Calculated properties

Q: What does MGGAC give for NaKPdH2 (I4mm) (remark: doubtful: the gap is so narrow that the bands may be inverted)?
A: The m_e* is 0.24 m0.

Task: estimate the GGA-PBEsol result for 1T-PdSe₂ (#164) (+1.5% [0001]/[11̄00] shear strain).
Answer: DOS within ~0.2 eV of E_F 0.402 states/eV per atom, ⟨v_F⟩ 5.779 10⁵ m/s, energy relative to the unstrained structure 0.203 meV per atom and stress in shear 0.294 GPa

Q: What does GGA-PBEsol give for InIr₂Hf (#225)?
A: The mean atomic volume is 16.7 Å3/atom.

Q: What does r2SCAN+rVV10 give for h-BN (+4.5% [11̄00]/[0001] shear strain)?
A: The mean nearest-neighbour (NN) spacing is 1.444 Å, the min. B–1NN distance is 1.444 Å and the maximum distance from B to its first-shell neighbors is 1.444 Å.

Q: What does GGA-PBEsol give for TaLaN₂O (#26)?
A: The incompressibility is 185 GPa.

Q: What does r²SCAN give for Sc₃LuO₆ (#146) (with the lattice vectors of LaSc₃O₆)?
A: The mean nearest-neighbour (NN) spacing is 2.117 Å and the mean Lu-site bond distance (CN = 3) is 2.202 Å.

Q: What does SG4 give for LiNa₃Cs₂AsP (#6)?
A: The m_e* is 0.12 m0.

Task: estimate the WC result for Fe₃Cd₂Si (#166) ((0001) in-plane biaxial strain of +2.4%).
Answer: theoretical band-gap energy 0.00 eV